| Crystal | Space group | System | Theory | Remark | Result |
|---|---|---|---|---|---|
| CsNaPtAs2 | Cmcm | - | HSE | - | mean atomic volume 27.9 A^3/atom |
| Rb4PbBr6 | R-3c | neutral point defect V_Br, 44-atom simulation cell, with respect to the elemental phases | r²SCAN+rVV10 | doubtful: it includes the strain energy of another functional's geometry | energy of formation 3.64 eV |
| Cu4Al3(11-20) surface | R3m | 4.1 Å thick layer | GGA-PBEsol | - | electron work function 4.42 eV |
| Zr3Co2PtAl3(10-10) surface | P-62m | 6.0 Å thick layer | HSE03 | - | computed band gap 0.00 eV |
| Ni2InSn | Pmm2 | - | HSE | - | density of states N(E) averaged over approximately E_F ± 0.4 eV 0.349 states/eV per atom |
| BiBO3 | P21/c | Se substituting for O (site 1 of 3), 1 in 24 | r²SCAN | - | substitution energy 4.05 eV |
| TiS | P-6m2 | point defect Mo_Ti, on 1 of 18 sublattice sites | MACE-MPA-0 (machine-learned potential) | - | substitution energy 2.07 eV |
| CrNi9Cu2 | P4/mmm | neutral point defect Ni_Cr, 48-atom simulation cell, with respect to the elemental phases | MACE-MPA-0 (machine-learned potential) | - | energy of formation 0.33 eV |
| CoTi2S4 | C2/m | - | r²SCAN | - | density of states N(E) averaged over approximately E_F ± 0.2 eV 0.595 states/eV per atom |
| Mg6AuBi2 | P-62m | neutral point defect Mg_Bi, 27-atom simulation cell, with respect to the elemental phases | DFT-LDA | doubtful: it includes the strain energy of another functional's geometry | energy of formation 1.58 eV |
| LaCuZr2N4 | P21/m | Zn substituting for Cu, 1 in 4 | vdW-DF2 | doubtful: it includes the strain energy of another functional's geometry | substitution energy -0.21 eV |
| V5RhPt4(110) surface | P4/mmm | 7.6 Å thick layer | HSE12s | - | electron work function 4.71 eV |
| Li4IrO4 | I4/m | (101) surface, 9.8 Å film | r²SCAN | not the ground state | EA 3.29 eV |
| Hg7STe6 | I-4m2 | neutral Hg vacancy (site 1 of 4), 28-atom cell | DFT-LDA | doubtful | total magnetic moment per cell 0.000 Bohr magnetons |
| TiIr2(100) surface | Cmmm | 7.7 Å thick layer | GGA-PBEsol | - | electron work function 4.83 eV |
| PtPS | P2_13 | point defect Se_S, on 1 of 16 sublattice sites | r²SCAN | - | substitution energy 0.31 eV |
| In2SnBi2 | C2/m | Mg substituting for In (2-fold site), 1 in 12 | r²SCAN | doubtful | density of states N(E) averaged over approximately E_F ± 0.4 eV 0.462 states/eV per atom |
| Cs2RbMg12As9 | Cmmm | - | GGA-PBEsol | - | mean atomic volume 26.2 A^3/atom |
| ZnSb2(001) surface | P2_1/c | 4.3 Å thick layer | HSE | - | computed direct gap E_g,dir 0.817 eV |
| W2MoReS8 | Imm2 | point defect Ta_W, on 1 of 4 sublattice sites | r²SCAN+rVV10 | - | substitution energy -1.27 eV |
| Au3Ag3In2 | P3m1 | - | HLE17 | doubtful | density of states N(E) averaged over approximately E_F ± 0.2 eV 0.307 states/eV per atom |
| Hg2GeSiP4 | I-4 | - | BEEF-vdW | - | m_e* 0.05 m_e |
| delta-HfN | - | point defect Cd_Hf, 6.25% Cd substitution | r²SCAN | - | density of states N(E) averaged over approximately E_F ± 0.4 eV 0.277 states/eV per atom |
| Mg4Zn4S7Se | Pm | neutral S vacancy (site 2 of 7), 32-atom cell | HSE | - | computed largest gap near E_F 1.889 eV; computed electronic gap between occupied and empty levels 1.889 eV |